Computed values

When the band of the symmetric C-H stretch of CH3 bonded to Al (2 modes per cell) at the reacting site after the step Hf-O-H* + AlMe3 → Hf-O-AlMe2* + CH4 (earlier: HfCl4 binds at O-H and loses Cl as HCl, then H2O replaces the grafted group's Cl with OH, releasing HCl (three times)) on α-cristobalite SiO₂(101) slab bearing 4.9 single silanols (≡Si-OH) per square nanometer of surface (A_cell = 1.6 nm²) is calculated with rev-vdW-DF2 (remark: not checked against measurements; the product may have lower forms), the infrared intensity per cell for polarization perpendicular to the surface is 13 km/mol.

When the reaction HCl(g) → HCl(surface, split or whole) on HCl-covered hexagonal La₂O₃(0001) (5.8 HCl per nm², starting from the bare surface) (A = 1.20 nm² per surface cell) is calculated with rev-vdW-DF2//r2SCAN+rVV10 (remark: not checked against measurements; a rebuilt layer, which a real surface needn't reach), the cumulative average reaction energy up to this coverage, starting from zero is -1.99 eV and the mean energy of reaction for raising the coverage from 3.3 per nm² to this value is -1.91 eV.

We ran r2SCAN molecular dynamics on one impact of a neutral 25 eV Kr atom on Cu(111) without adsorbates (normally incident on a substrate at 0 K, aimed 0.1 Å off the outermost copper atom, along a line 0.10 Å from top-layer copper and 1.36 Å from copper 2.1 Å beneath the top, depths from the outermost substrate atom, negative on the vacuum side) (remark: one trajectory, not a mean) and found that its potential energy change at 78 fs is 10.94 eV, its potential energy change at 121.3 fs is 15.08 eV, its potential energy change at 206.9 fs is 11.39 eV, its potential energy change at 331.8 fs is 5.47 eV, its potential energy change at 459 fs is 6.50 eV and its potential energy change at 542.7 fs is 5.81 eV.

We ran optB88-vdW//rev-vdW-DF2 on SiH₂I on Si-terminated CoSi₂(111) with 1.3 iPr-amd nm⁻² preadsorbed (1.49 nm² cell, iPr-amd: N,N'-diisopropylacetamidinate) (remark: the same calculation in rev-vdW-DF2 missed its lab check on clean surfaces; the clean surface's cell may differ in width) and found that its adsorption energy relative to that on the clean surface (positive = destabilized) is 0.03 eV.

We ran r2SCAN+rVV10 on the ligand transfer F* + Al(CH3)3 → CH3* + AlF(CH3)2, which hands CH3 to a top In atom (originally bonded to 3 O and 3 F; already with 2 CH3 in place of as many F; already 2.7 Å from its original site) on fluorinated bixbyite In2O3(111), with 3.4 F per nm² (1.78 nm² cell) and found that its zero-point vibrational energy correction to the TS energy, with separated reactants as the zero of energy is 0.00 eV.

When an O atom (bonded to 1 In and 2 Ga; 3.48 Å from the defect) at an O vacancy (charge 0; the missing O was bonded to 2 Ga and 1 Zn; nearest metals Zn at 1.5 Å, Ga at 1.8 Å, Ga at 2.1 Å, Zn at 3.1 Å and Zn at 3.3 Å) in amorphous multicomponent oxide with In, Ga and Zn cations in a mole ratio of 1:1:2 is calculated with HSE06 on r2SCAN geometries (remark: such values missed their lab check; a learned potential made the glass; includes a lasting rearrangement of the glass), the ¹⁷O quadrupolar coupling constant C_Q is 5.75 MHz.

We ran HSE06 ΔSCF on r2SCAN+rVV10 geometries on a surface Zn atom (bonded to 4 O, and to Cl of the adsorbate; 1.2 Å below the adsorbate-free surface's top heavy atom) beside reacted TaCl5 (split into Cl4Ta (on O and Zn) and Cl (on Zn)) on hydroxylated wurtzite ZnO(0001), with 5.6 bridging OH per nm² (coverage 0.92 per nm²) (remark: its lab check passed, but had no case like this; the slab has an unscreened polarization field; the slab's own field lowers the top's lines by roughly 0.2 eV against the substrate's; other products may be lower) and found that its E_B(Zn 2p3/2) − E_B(substrate Zn 2p3/2) is 0.32 eV.

We ran r2SCAN meta-GGA on a Ga vacancy complexed with F on the O site in monoclinic Ga₂O₃ (Ga site with 4 O neighbours at a mean 1.84 Å and O site with 3 Ga neighbours at a mean 1.91 Å, magnetic moment 3 μ_B at q = +1 and 2 μ_B at q = 0, metastable configuration at q = 0) (remark: the spin is unsure; such energies were too low in their lab check) and found that its vertical PL energy, conduction band electron captured by the defect at q = +1 is 1.74 eV.

When an O atom (bonded to 1 Ga and 3 Zn; 3.10 Å from the defect) at an O vacancy holding one H (charge +1; as H on metal; the missing O was bonded to 1 Ga and 3 Zn; nearest metals Ga at 1.9 Å, Zn at 2.0 Å, Zn at 2.5 Å, Zn at 2.6 Å and Zn at 3.5 Å) in amorphous Ga-Zn oxide (Ga:Zn = 1:2) is calculated with HSE06 on r2SCAN geometries (remark: such values missed their lab check; a learned potential made the glass), the ¹⁷O quadrupolar coupling constant C_Q is -3.07 MHz.

We ran DFT (PBEsol) on W-for-Al substitution at the coincidence-site-lattice interface of θ-CuAl₂(001) (Al-terminated) and α-quartz SiO₂(0001) (O-terminated) (interfacial solute density of one atom per 1.08 nm², 3:5 surface cells in coincidence at 15°, SiO₂ side strained by 3.5% and -0.4%) (remark: not checked against measurements; an idealized interface, with no sites tried inside the SiO2; the partner has distorted) and found that its E_seg at the most stable segregation site, relative to a substitutional site in bulk CuAl₂ (negative if bound) is -0.17 eV.

We ran DFT (PBEsol) on Sn 3-atom cluster on dimerized Si(100)-(2×1) carrying a single H on every dimer atom (lowest-energy isomer identified, without surface reaction) (remark: the same calculation in r2SCAN+rVV10 missed its lab check; the intact adatom is only metastable; rests on an intact structure that is metastable against reacting with the surface; the heaped form may be barely stable, or a saddle) and found that its energy gain per atom on clustering of isolated adatoms (positive if clustering is favourable) is 0.76 eV and its E_(N−1) + E_1 − E_N (adsorbed clusters and isolated adatom) is 1.11 eV.

We ran r2SCAN ΔSCF on r2SCAN+rVV10 geometries on a C atom (in C4H12N2Sn; bonded to 3 H and N; C-N 1.44 Å; one of 2 alike) of reacted Sn(NMe2)4 (split into C4H12N2Sn (on Al and N), C2H6N (on Al and N) and C2H6N (on Al)) on clean AlN(101̄0) (at a coverage of 0.59/nm²) (remark: its lab check passed, but had no case like this; other products may be lower) and found that its binding energy E_b of the carbon 1s level with respect to the vacuum level of the surface without adsorbates (calibrated to one measured line) is 289.67 eV.

We ran r2SCAN on HSE06 geometries on Y on the Hf site complexed with Al on the Hf site in HfZrO₄ (Pc) (polar orthorhombic phase, Hf and Zr in alternate (001) planes, charge -1, spin 1/2, about C1 symmetry, nucleus: Hf with 7 O at 2.06 to 2.22 Å, 3.63 Å from the atom with the most spin) (remark: this charge is never the stable one; the isotropic part lacks core polarization) and found that its A_iso(¹⁷⁷Hf) is -9.95 MHz and its dipolar ¹⁷⁷Hf hyperfine coupling constant T (A∥ = a_iso + 2T) is 0.25 MHz.

We ran r2SCAN on HSE06 geometries on As on Ge's site next to a vacancy of Ge in diamond-cubic Ge (Fd-3m) (at the measured lattice, charge -2, spin 1/2, about Cs symmetry, nucleus: Ge with 4 Ge at 2.45 to 2.46 Å, 4.31 Å from the atom with the most spin, mean of 2 alike) (remark: probably depends on the cell's size; sensitive to the k-mesh) and found that its ∫(ρ↑ − ρ↓) dV over the atom's Voronoi cell is 0.017 electrons.

We ran HISS on Mg on the Al site in rhombohedral perovskite LaAlO₃ (overall spin moment 2 μB when the defect charge is +1, 1 μB when it is 0) (remark: such values missed their lab check) and found that its vertical PL energy, conduction band electron captured by the defect at q = +1 is 4.01 eV and its vertical photoionisation energy for hole release from charge state +1 is 2.15 eV.

We ran HSE06 hybrid DFT on Mg on the Ga site complexed with As on the N site in GaN (charge 0, spin 1/2, about C3v symmetry, nucleus: Ga with 4 N at 1.91 to 1.96 Å, 3.7 Å from the atom with the most spin, mean of 6 alike) and found that its ⁶⁹Ga nuclear quadrupole coupling eQV_zz/h is -11.8 MHz, its nuclear quadrupole coupling asymmetry η is 0.61, its ∫(ρ↑ − ρ↓) dV over the atom's Voronoi cell is -0.001 electrons and its p-projected spin magnetization within the atom's PAW sphere is -0.001 electrons.